Computed values

Q: What does r2SCAN+D3(BJ) give for 1T-VS2 (space group P-3m1)?
A: The bulk modulus B0 is 51 GPa.

Q: What does SevenNet-l3i5 (machine-learned potential) give for Au₅Mo (space group P2/m)?
A: The bulk modulus B0 is 140 GPa.

Q: What does PET-OMAD-S (machine-learned potential) give for As₂BiLa₄Sb (space group P2/m)?
A: The bulk modulus B0 is 56 GPa.

Task: estimate the rev-vdW-DF2 result for SSb₂Se₂ (space group P3̄m1).
Answer: bulk modulus B0 35 GPa

Q: What does PET-OMat-S (machine-learned potential) give for BFe₆Hf₂ (space group Fm3̄m)?
A: The bulk modulus B0 is 154 GPa.

Q: What does PBEsol give for Mo₅Ti (space group Cmmm)?
A: The bulk modulus B0 is 253 GPa.

Task: estimate the LDA result for Br₂ClK₃ (space group P3̄m1).
Answer: bulk modulus B0 22 GPa

Task: estimate the PET-OMat-S (machine-learned potential) result for Ge₂IrNi₂Ti (space group P4mm).
Answer: bulk modulus B0 178 GPa

Q: What does PBEsol give for Cd₃Se₂Te₂Zn (space group R3m)?
A: The bulk modulus B0 is 49 GPa.

Q: What does MACE-MPA-0 (machine-learned potential) give for HfP₄V₆ (space group P6̄m2)?
A: The bulk modulus B0 is 224 GPa.

Q: What does SevenNet-0 (machine-learned potential) give for Co₂Hf₃Ta₂ (space group C2/m)?
A: The bulk modulus B0 is 142 GPa.

Q: What does MACE-MPA-0 (machine-learned potential) give for BiNdO₂Te (space group P2₁/m)?
A: The bulk modulus B0 is 65 GPa.

Q: What does MACE-MPA-0 (machine-learned potential) give for Ba₂Cd₄GeO₁₄Si₃ (space group Pm)?
A: The bulk modulus B0 is 69 GPa.

Q: What does PET-OMat-S (machine-learned potential) give for Al₂CoFeMn₂Ni₂ (space group P4̄m2) (on the lattice of Mn2FeIr2CoAl2)?
A: The bulk modulus B0 is 111 GPa.

Task: estimate the r2SCAN result for InMg₂Rh₃ (space group P4/mmm).
Answer: bulk modulus B0 140 GPa

Task: estimate the Stillinger-Weber (force field) result for Cd₇STe₆ (space group R3m).
Answer: bulk modulus B0 45 GPa

Task: estimate the LDA result for CCo₂MgRu (space group P4/mmm) (remark: doubtful).
Answer: bulk modulus B0 243 GPa

Q: What does MACE-MPA-0 (machine-learned potential) give for NbCu3 (space group I4/mmm)?
A: The bulk modulus B0 is 175 GPa.

Q: What does PET-OMAD-S (machine-learned potential) give for As₂Ba₂Mg (space group Ibam)?
A: The bulk modulus B0 is 37 GPa.

Task: estimate the r2SCAN result for Al₄Co₃Ir (space group P4/mmm).
Answer: bulk modulus B0 211 GPa

Task: estimate the r2SCAN result for Ba₂PdS (space group R3̄m) (on the lattice of Ba2PdSe).
Answer: bulk modulus B0 29 GPa

Q: What does SevenNet-l3i5 (machine-learned potential) give for BiNiO3 (space group Imma) (remark: doubtful: it relaxed to a cell whose proportions differ from the given one's by over 8%)?
A: The bulk modulus B0 is 65 GPa.

Q: What does HSE06 give for Al₅RuSc (space group P4/mmm)?
A: The bulk modulus B0 is 108 GPa.

Task: estimate the r2SCAN result for Al₃AuGe₂In₃ (space group P6̄2m).
Answer: bulk modulus B0 72 GPa

Task: estimate the MACE-MPA-0 (machine-learned potential) result for Cd₄HfSc₃ (space group P4/mmm) (on the lattice of Sc3HfZn4).
Answer: bulk modulus B0 152 GPa

Task: estimate the PBEsol result for SrLa2SnO6 (space group R-3).
Answer: bulk modulus B0 95 GPa

Q: What does PBEsol give for FrKNaSb (space group P-3m1)?
A: The bulk modulus B0 is 12 GPa.

Task: estimate the r2SCAN result for Ag₅Pt₂ (space group I4/mmm) (on the lattice of Ag5Cu2).
Answer: bulk modulus B0 190 GPa

Q: What does PBEsol give for Bi₃Cd₄Cs (space group P4/mmm) (remark: doubtful: it relaxed to a cell whose proportions differ from the given one's by over 8%)?
A: The bulk modulus B0 is 28 GPa.

Task: estimate the MACE-MPA-0 (machine-learned potential) result for Al₄As₄InP (space group R3m).
Answer: bulk modulus B0 76 GPa

Q: What does r2SCAN give for Cr₂FeGaN (space group P4/mmm)?
A: The bulk modulus B0 is 100 GPa.

Task: estimate the MACE-MPA-0 (machine-learned potential) result for MoNb₂Ti (space group Immm).
Answer: bulk modulus B0 152 GPa